{"formula": "COH on the Ni/Si-terminated NiSi(010) surface (b < a < c setting)", "xc": "optB88-vdW//rev-vdW-DF2", "remark": "the same calculation in rev-vdW-DF2 missed its lab check", "ΔEf (vs. CH4(g), H2O(g), H2(g)) [eV]": 1.76}
{"formula": "one argon atom on suspended monolayer 1H-MoS2 with a single top-side sulfur vacancy", "case": "in its physisorption well on the upper side", "xc": "r2SCAN+rVV10", "net magnetic moment [μ_B]": 0.00}
{"formula": "AlEt3 adsorbed on Si(100)-(2×1), with one Cl on each dimer atom", "case": "intact molecule, surface coverage 0.85 nm^-2", "xc": "r2SCAN+rVV10", "remark": "at best metastable, as a reacted form is lower in r2SCAN+rVV10", "shortest adsorbate–surface Al–Cl distance [Å]": 2.91, "maximum change in Al–C bond length upon adsorption [Å]": 0.010}
{"formula": "Al(N(CH3)2)Cl2(ad) dissociation to Al(N(CH3)2)Cl(ad) + Cl(ad) over Al3Ti(110) (Al termination)", "xc": "optB88-vdW//rev-vdW-DF2", "remark": "this method puts whole depositions too far uphill", "energy of reaction with all species adsorbed separately [eV]": 0.25}
{"formula": "gas-phase reaction e + ZrCl3(NSi2H6) → ZrCl3 + NSi2H6⁺ + 2e with rearrangement of the cation", "xc": "ωB97M-V//ωB97X-D3(BJ)", "remark": "not checked against measurements", "thermochemical threshold Eth(0 K) [eV]": 10.33}
{"formula": "α-cristobalite SiO2 (101) with silanol number αOH = 4.9 nm⁻² (single silanols)", "case": "surface O atom (bonded to Si, and to Al of the adsorbate; 0.4 Å below the adsorbate-free surface's top heavy atom) beside the adsorbed product of the step O-AlCl2* + NH3 → O-AlCl(NH2)* + HCl (earlier: AlCl3 monomer binds at O-H and loses Cl as HCl), coverage 0.61 × 10¹⁴ cm⁻²", "xc": "PBEsol ΔSCF on r2SCAN+rVV10 geometries", "remark": "its lab check passed, but had no case like this; the product may have lower forms", "BE(O 1s) relative to E_vac of the surface prior to adsorption (single-line experimental calibration) [eV]": 537.06, "oxygen 1s core-electron binding energy shift (ΔCEBE) from the same level in the substrate [eV]": -0.88}
{"formula": "non-crystalline HfO2 with 6.7 surface OH groups per square nanometer", "case": "reaction O-H* + Hf(NMe2)4 → O-Hf(NMe2)3* + HNMe2 (Hf(NMe2)4 = tetrakis(dimethylamido)hafnium) at a full inhibitor layer of pivalic acid (bound by tBuCOOH + OH* → C5H9O2* + H2O; 3.3 per nm²), slab cell with a surface area of 1.19 nm²", "xc": "rev-vdW-DF2//r2SCAN+rVV10", "remark": "not checked against measurements; a surface atom is drawn up, over an unknown barrier; an unconfirmed saddle; one patch of a glass that a learned potential made", "ETS − E(separated reactants) [eV]": 1.94, "energy barrier with respect to the adsorbed state [eV]": 2.49, "inhibitor-induced shift in transition-state energy (inhibited minus uninhibited surface, each at its best site) [eV]": 3.61}
{"formula": "perovskite SrHfO3 with 1 N for O and 1 F for O in 8 formula units", "case": "lowest arrangement found, stress-free, space group P1, pseudocubic axes a ≤ b ≤ c", "xc": "r2SCAN+rVV10", "remark": "not checked against measurements; includes local shifts around the defects", "mean polar off-centring of hafnium along the a axis [Å]": 0.008, "mean Hf polar displacement ⟨ub⟩ [Å]": 0.008, "average c-axis polar displacement of hafnium atoms [Å]": 0.001, "ionic contribution to the polarization based on formal charges [μC cm⁻²]": 1.4}
{"formula": "β-Si3N4(0001) surface with OH and NH densities of 6.0 and 6.0 nm⁻², respectively", "case": "reaction C4H12NSi* + H2O → C4H13NOSi + H* at a full inhibitor layer of bis(dimethylamino)dimethylsilane (bound by SiMe2(NMe2)2 + H* → SiC4H12N* + C2H7N; 2.0 per nm²), slab cell with a surface area of 1.50 nm²", "xc": "r2SCAN+rVV10", "remark": "the slab has a lower form", "transition-state Bader charge of the reacting N atom [e]": -1.90, "transition-state Bader charge of the reacting Si atom [e]": 3.14}
{"formula": "gaseous SiMeCl2", "case": "name: dichloro(methyl)silicon", "xc": "binary-encounter-Bethe (BEB) theory on Hartree-Fock orbitals with an ωB97M-V threshold", "remark": "not checked against measurements", "σ_ion (total, electron impact, 10 eV) [Å²]": 0.226, "σ_ion (total, electron impact, 12 eV) [Å²]": 0.481, "σ_ion (total, electron impact, 15 eV) [Å²]": 1.56, "σ_ion (total, electron impact, 20 eV) [Å²]": 4.45, "σ_ion (total, electron impact, 30 eV) [Å²]": 8.40, "σ_ion (total, electron impact, 50 eV) [Å²]": 11.5}
{"formula": "polar orthorhombic (Pca21) HfO2 with Sn on 12.5% of the cation sites", "case": "relaxed lattice parameters and positions (zero stress), one Hf28Sn4O64 SQS, no configurational averaging", "xc": "r2SCAN+rVV10", "average effective coordination number of Sn": 6.5, "average bond length of Sn [Å]": 2.114, "average effective coordination number of Hf": 6.8, "average bond length of Hf [Å]": 2.131, "average effective coordination number of O": 3.4, "average bond length of O [Å]": 2.128}
{"formula": "freestanding (001)-oriented ZrO2 thin film 6 cation layers thick, cut from the ferroelectric orthorhombic Pca2_1 phase", "case": "polar c axis, +3% in-plane biaxial strain, unpassivated, face labels refer to the polarization before relaxation", "xc": "PBEsol on r2SCAN+rVV10 geometries", "remark": "not checked against measurements", "energy of the equally strained parent crystal relative to the unstrained bulk monoclinic (P21/c) phase [meV per cation]": 138.3}